Computed values

YGeS (100) (space group P4/nmm), 11.2 Å slab | DFT-LDA | average DOS within approximately ±0.2 eV of the Fermi level 0.446 states/eV per atom
tetragonal dichromium boride (100), 7.6 Å slab | r2SCAN meta-GGA (remark: doubtful) | average DOS within approximately ±0.2 eV of the Fermi level 0.631 states/eV per atom | spin polarisation in the vicinity of the Fermi level -2.09 % | largest local spin magnetic moment μ_spin 3.183 μB
CaTiIr2Ge (space group I-4m2), (100) surface, 4.0 Å film | HSE12s | average DOS within approximately ±0.2 eV of the Fermi level 0.600 states/eV per atom
CsCl-type LuCd (110) (space group Pm3̄m), 7.7 Å slab | r2SCAN+SOC | average DOS within approximately ±0.2 eV of the Fermi level 0.865 states/eV per atom
La₃IrSn₃Ge₂ (101̄0) (space group P6̄2m), 19.8 Å slab | r2SCAN meta-GGA (remark: doubtful: the cells may differ in a second way, such as a distortion that only some of them made, so their differences needn't come from the stated change) | average DOS within approximately ±0.2 eV of the Fermi level 0.399 states/eV per atom
CsCl-type LaAg (110) (space group Pm3̄m), 10.6 Å slab | MS0 | average DOS within approximately ±0.2 eV of the Fermi level 0.906 states/eV per atom
BaCaZn (110) (space group P4/mmm), 10.9 Å slab | HSE06 hybrid DFT | average DOS within approximately ±0.2 eV of the Fermi level 0.883 states/eV per atom
Sr6InAl (space group I4/mmm), (100) surface, 8.6 Å film | HSE06 hybrid DFT | average DOS within approximately ±0.2 eV of the Fermi level 0.759 states/eV per atom
AuAl (space group P4/nmm), (110) surface, 10.0 Å film | rMS-RPBEl | average DOS within approximately ±0.2 eV of the Fermi level 0.241 states/eV per atom
MgYAl, (10-10) film, about 9 Å thick, with Lu for the outermost Y | DFT (PBEsol) | average DOS within approximately ±0.2 eV of the Fermi level 1.096 states/eV per atom
Y₅Te (space group P4/mmm) | DFT (PBEsol) | average DOS within approximately ±0.2 eV of the Fermi level 1.387 states/eV per atom | modulus of rigidity (Hill average) 25.34 GPa | isotropic Young's modulus in the Voigt–Reuss–Hill (VRH) scheme 64.54 GPa | elastic constant C11 91.94 GPa | elastic constant C12 26.65 GPa | elastic constant C13 38.99 GPa
FeCo₆Ga₅ (010) (space group Cmmm), 18.1 Å slab | r2SCAN meta-GGA | average DOS within approximately ±0.2 eV of the Fermi level 0.489 states/eV per atom | spin polarisation in the vicinity of the Fermi level 5.23 % | largest local spin magnetic moment μ_spin 3.028 μB